Calculated properties

optB88-vdW gives Bi substituting for Se in MgSe (P42/mnm) (1 in 16) (remark: doubtful: it includes the strain energy of another functional's geometry) a substitution energy E_sub of 3.7 eV.
MACE-MPA-0 (machine-learned potential) gives B substituting for Al in NiAs-type AlAs (P63/mmc) (1 in 18) a substitution energy E_sub of 2.4 eV.